DFT results

Q: What does transition-state theory on optB88-vdW//r2SCAN+rVV10 (no better than guessing on published processes) give for the initial uptake of bis(ethylcyclopentadienyl)ruthenium after the inhibitor trimethoxy(propyl)silane (100 Pa; a layer with a one-molecule gap in each cell wherever it stays) on uncovered W(110) compared with a SiOCH surrogate, methylated amorphous SiO2 carrying 2.8 Si-bound CH3 and 1.4 OH per nm² (precursor pressure of 10 Pa) (remark: r2SCAN+rVV10 missed its lab check on sticking probabilities; first steps on ideal surfaces, not a film's selectivity; one patch of a glass that a learned potential made; the limits are for a further step that takes 1 s or no time; the slab may have a lower form; this approach missed its lab check on selectivity)?
A: The log10 uptake-rate ratio, W(110) over SiOCH, at 150 °C (lower bound) is 14.4 and the upper limit of the common logarithm of the uptake rate on W(110) divided by that on SiOCH, 150 °C is 18.1.